Compound & System & Method & Remark & Result \\
\hline
hydroxylated monoclinic ZrO2(-111), with 4.5 bridging OH per nm² & reaction O-Zr(NMe2)3* → O-ZrH(NMe2)2* + MeN=CH2 (β-hydride elimination; following O-H* + Zr(NMe2)4 → O-Zr(NMe2)3* + HNMe2; the grafted Zr is bonded to two O of the surface), 1.33 nm² cell & rev-vdW-DF2//r2SCAN+rVV10 & not checked against measurements & reaction energy to the separated products 2.41 eV; reaction energy to the separated products, at the best site found 2.08 eV; E_adsorbed products − E_reactants, before desorption 1.66 eV; desorption energy of the gas-phase product 0.75 eV \\
reaction CH3C(O)2CHC(CH3)O* + O* → CH3C(O)2CHC(CH2)O* + OH* on the Ir(100) surface & - & optB88-vdW//rev-vdW-DF2 & not checked against measurements & reaction energy with each species adsorbed separately -0.67 eV \\
hydroxylated anatase TiO2(001), with 4.7 terminal OH per nm² & reaction O-Ti(OiPr)3* → O-TiH(OiPr)2* + Me2C=O (β-hydride elimination; following O-H* + Ti(OiPr)4 → O-Ti(OiPr)3* + iPrOH; the grafted Ti is bonded to one O and one OH of the surface), 1.28 nm² cell & RPBE//r2SCAN+rVV10 & not checked against measurements & ΔE_rxn (separated products) 1.86 eV; reaction energy to the separated products at the best site found 1.30 eV; energy change of reaction up to the adsorbed products 2.21 eV; desorption energy of the gaseous product -0.35 eV \\
H/Ge(110) at a coverage of one H on every top-layer Ge atom & etch step F2(g) → F (on the site's neighbour Ge) + F (on the site's own Ge), with the surface's Ge-Ge (the named bond) parted (the first reaction of F2 near the Ge-Ge chain bond of (*Ge)(*GeH)2GeF), 1.36 nm² cell & rev-vdW-DF2//r2SCAN+rVV10 & not checked against measurements & E(product) − E(separated reactants) -5.37 eV \\
CO(a) → C(a) + O(a) step on a NiAl(100) slab with Al termination & - & rev-vdW-DF2 & not checked against measurements & reaction energy with each species adsorbed separately -1.71 eV \\
dissociation of adsorbed SiH3I into SiH2I* and H* on Si-terminated Mo5Si3(110) & - & rev-vdW-DF2 & not checked against measurements & reaction energy with each species adsorbed separately -0.77 eV \\
the reaction CH3OH* → CH2OH* + H* on Ru(0001) precovered with 0.6 cymene per nm² & 1.59 nm² cell, cymene: p-cymene & optB88-vdW//rev-vdW-DF2 & not checked against measurements & reaction energy with each species adsorbed separately -0.08 eV \\
CH2C(C)O(ads) → CHC(C)O(ads) + H(ads) on RuAl(110) with mixed Al/Ru termination & - & r2SCAN+rVV10//rev-vdW-DF2 & not checked against measurements; the slab's lower magnetic state isn't used & reaction energy with each species adsorbed separately 0.27 eV \\
the reaction SiI2OCH(CH3)2* → SiIOCH(CH3)2* + I* on Si/Ti-terminated Ti5Si3(0001) & - & optB88-vdW//rev-vdW-DF2 & not checked against measurements; the program warned about an electronic state & reaction energy with each species adsorbed separately -1.38 eV \\
CH2CCH(ads) → CH2CC(ads) + H(ads) on Al/Cu-terminated θ-CuAl2(101) & - & RPBE//rev-vdW-DF2 & not checked against measurements & reaction energy with each species adsorbed separately 0.60 eV \\
hydroxylated α-cristobalite SiO2(101) (single silanols, 4.9 OH/nm²) & reaction Mg-O-H* + AlMe3 → Mg-O-AlMe2* + CH4 (next cycle's ligand exchange; following O-H* + MgCp2 → O-Mg(C5H5)* + CpH and then O-Mg(C5H5)* + H2O → O-Mg(OH)* + CpH; the grafted Mg is bonded to two O and one OH of the surface), 1.63 nm² cell & rev-vdW-DF2//r2SCAN+rVV10 & not checked against measurements; the reference surface relaxed to a lower form; the starting fragment isn't quite the equation's; the surface rearranged as it relaxed & E_rxn (non-interacting reactants to non-interacting products) -1.34 eV; reaction energy ΔE at the best site sampled, with reactants and products at infinite separation -1.45 eV; ΔE (separated reactants → adsorbed products, before desorption) -1.50 eV; desorption energy of the gas-phase product 0.16 eV \\
surface reaction AlH2(CH3)_ads → AlH2_ads + CH3_ads on Ni2Al3(10-11), Al termination & - & optB88-vdW//rev-vdW-DF2 & this method puts whole depositions too far uphill & reaction energy with each species adsorbed separately -0.01 eV \\
reaction Mo(CH3)Cl3* + H* → MoCl3* + CH4* on the Mo(111) surface & - & RPBE//rev-vdW-DF2 & this method puts whole depositions too far uphill & reaction energy with each species adsorbed separately -0.88 eV \\
amorphous phase of SrTiO3 & reaction Sr-O + H2 → Sr-H + H-O of one molecule with one Sr-O bond, at one 2.59 Å bond picked as typical, with the attacked Sr bonded to 7 O, and the leaving O to 1 Ti and 3 Sr at angles of 89°, 97° and 110° to the bond & r2SCAN on r2SCAN+rVV10 geometries & the same calculation in r2SCAN+rVV10 missed its lab check on reaction energies; a learned potential made the glass; other bonds change too; the search is unsure in glasses with a metal; reducing the cations instead may be far more favourable; the attacked bond doesn't fully break & reaction energy ΔE referenced to the isolated molecule and the bare glass, negative if favorable 1.32 eV \\
surface reaction CH3N(C)CHCH(O)N(CH3)CH3_ads → CH3N(C)CHCH(O)N(CH2)CH3_ads + H_ads on single-crystal Co(0001) & - & RPBE//rev-vdW-DF2 & not checked against measurements & reaction energy with each species adsorbed separately 0.30 eV \\
amorphous phase of La2O3 & reaction La-O + CH3OH → La-OCH3 + H-O of one molecule with one La-O bond, at one 2.37 Å bond picked for a low transition state, with the attacked La bonded to 5 O, and the leaving O to 4 La at angles of 103°, 112° and 139° to the bond & PBE0-D3(BJ) on r2SCAN+rVV10 geometries & the same calculation in r2SCAN+rVV10 missed its lab check on reaction energies; a learned potential made the glass; other bonds change too; the search is unsure in glasses with a metal; the molecule falls apart with no barrier; the attacked bond doesn't fully break & reaction energy ΔE referenced to the isolated molecule and the bare glass, negative if favorable -0.87 eV \\
the reaction Rh(cod)* → Rh(cyclo[CH2CH2CHCHCH2CHCHCH])* + H* on Rh(100) & cod: 1,5-cyclooctadiene & rev-vdW-DF2 & this method puts whole depositions too far uphill & reaction energy with each species adsorbed separately 0.06 eV \\
surface reaction cyclo[CH2CH2CH2CH2CH2CH]* -> cyclo[CH2CH2CH2CH2CHCH]* + H* on the (110) face of tetragonal MoSi2, Mo/Si-terminated & - & RPBE//rev-vdW-DF2 & not checked against measurements & reaction energy with each species adsorbed separately 0.12 eV \\
Si0.5Ge0.5(100)-(2×1), with one H on each dimer atom & etch step H(g) → H (on its neighbour Si), with the surface's Ge-Si parted (the first reaction of H• near the Ge-Si back bond of (*Si)2GeH2; once the site has reacted with 1 H2), near the site: one Si atom starts bonded to Si at 2.36, Ge at 2.38, Ge at 2.39, Ge at 2.40 Å, 1.22 nm² cell & HSE06-D3(BJ)//r2SCAN+rVV10 & not checked against measurements; one random arrangement of the alloy & E(product) − E(separated reactants) -0.92 eV \\
reaction HfCpCl2* → HfCpCl* + Cl* on Si-terminated HfSi(210) (axes b < c < a) & - & RPBE//rev-vdW-DF2 & this method puts whole depositions too far uphill & reaction energy with each species adsorbed separately 0.38 eV \\
the reaction SiH2I2* → SiHI2* + H* on Si-terminated IrSi(011) (axes b < a < c) precovered with 8.3 I per nm² & 1.57 nm² cell & rev-vdW-DF2 & not checked against measurements; the layer rearranges into a higher form than its reference, and a lower one may exist; an adsorbed state may be short-lived & reaction energy with each species adsorbed separately 0.75 eV \\
hydrogen transfer to the surface (CHC* → C2* + H*) on Si-terminated NbSi2(10-12) with an initial Si adatom density of 11.7 nm⁻² & 1.53 nm² cell & r2SCAN+rVV10//rev-vdW-DF2 & not checked against measurements; the surface itself rearranges; the layer rearranges into a lower form than its reference; the layer has a lower arrangement that the search missed & reaction energy with each species adsorbed separately 0.22 eV \\
reaction Cu(C2H4)* → Cu* + C2H4* on Al/Cu-terminated η2-CuAl(001) (axes b < c < a) & - & r2SCAN+rVV10//rev-vdW-DF2 & this method puts whole depositions too far uphill & reaction energy with each species adsorbed separately 0.20 eV \\
clean platinum (111) surface & reaction AlMe2* → AlMe* + Me* (further dissociation; following AlMe3 → AlMe2* + Me*; the grafted Al is bonded to three Pt of the surface), 1.07 nm² cell & r2SCAN+rVV10 & not checked against measurements; a ligand had already left the adsorbed group, unlike in the equation; its electronic state is in doubt; the initial surface has a lower form; the starting fragment isn't quite the equation's; the starting surface has a lower form & reaction energy, E(products) − E(reactants) 0.65 eV; energy of reaction to the product, lowest-energy site found 0.18 eV \\
the reaction SiH3Cl* → SiH2Cl* + H* on Ni/Si-terminated NiSi(111) precovered with 7.8 Ni per nm² & 1.16 nm² cell & r2SCAN+rVV10//rev-vdW-DF2 & not checked against measurements; an adsorbed state may be short-lived; it may split as it lands & reaction energy with each species adsorbed separately -1.04 eV \\
reaction Zr(CH3O)* + H* → Zr* + CH3OH* on Al-terminated D023-ZrAl3(110) & - & optB88-vdW//rev-vdW-DF2 & this method puts whole depositions too far uphill & reaction energy with each species adsorbed separately 1.85 eV \\
SiClCH2CHCH2(ads) → SiCH2CHCH2(ads) + Cl(ads) on CoSi2(110) with mixed Co/Si termination & - & optB88-vdW//rev-vdW-DF2 & not checked against measurements; the surface itself rearranges & reaction energy with each species adsorbed separately 0.50 eV \\
reaction H2* → 2 H* on Al-terminated γ-TiAl(110) precovered with 10.2 CH3 per nm² & 1.37 nm² cell & r2SCAN+rVV10//rev-vdW-DF2 & not checked against measurements; the surface itself rearranges; the layer rearranges into a lower form than its reference; the layer has a lower arrangement that the search missed; may include a further rebuilding of the surface; the slab's lower magnetic state isn't used & reaction energy with each species adsorbed separately -1.68 eV \\
decomposition of adsorbed (CH3)3CNH2 to adsorbed CH3C(CH3)CH3 and adsorbed NH2 on Hf/N-terminated HfN(100) & - & r2SCAN+rVV10//rev-vdW-DF2 & not checked against measurements & reaction energy with each species adsorbed separately -1.10 eV \\
bare RuO2(110) & etch step *OH + *OH → *O + H2O(g) (H2O forming from OH and a neighbouring OH; once the site has reacted with 2 HCl), 1.18 nm² cell & rev-vdW-DF2//r2SCAN+rVV10 & not checked against measurements; its electronic state is in doubt; other bonds change too; r2SCAN+rVV10's magnetism here may be an artefact; the initial surface may have a lower form & reaction energy to the separated products, at the best site found 1.69 eV \\
SiF4* ⟶ SiF3* + F* on the Si-terminated ZrSi2(021) surface (c < a < b) & - & r2SCAN+rVV10//rev-vdW-DF2 & not checked against measurements & reaction energy with each species adsorbed separately -0.92 eV \\
amorphous phase of Zn2SiO4 & reaction Zn-O + HF → Zn-F + H-O of one molecule with one Zn-O bond, at one 2.09 Å bond picked as typical, with the attacked Zn bonded to 4 O, and the leaving O to 1 Si and 3 Zn at angles of 89°, 104° and 121° to the bond & r2SCAN on r2SCAN+rVV10 geometries & the same calculation in r2SCAN+rVV10 missed its lab check on reaction energies; a learned potential made the glass; other bonds change too; the search is unsure in glasses with a metal; the molecule falls apart with no barrier & reaction energy ΔE referenced to the isolated molecule and the bare glass, negative if favorable 0.51 eV \\